Calculated properties

- a free-standing (100) film of 6 cation layers cut from polar orthorhombic (Pca21) Hf0.5Zr0.5O2, polar axis c, Hf and Zr in alternate planes, 1×2 cell, bare, doped with 1 N for O and 1 F for O per 51 Å² cell, dopants in the second cation layer at the face with the lower vacuum level before doping: r²SCAN on r²SCAN+rVV10 geometries (remark: not checked against measurements; the doped film is only metastable) solution energy of N taking up HF and NH3 and giving off H2O 1.877 eV per N, change in the vacuum-level step ΔE_vac due to doping (high-E_vac minus low-E_vac surface, labeled before doping) 0.37 eV
- substrate-free HfO2 film 6 cation layers thick, cut parallel to the (111) plane of the monoclinic P21/c crystal, bare, doped with 2 N for O and 1 O vacancy per 49 Å² cell, dopants in the middle layers: r²SCAN+rVV10 (remark: not checked against measurements) nitrogen incorporation energy with uptake of NH3 and release of H2O 3.405 eV per N, doping-induced change in vacuum-level offset (absolute value) 0.02 eV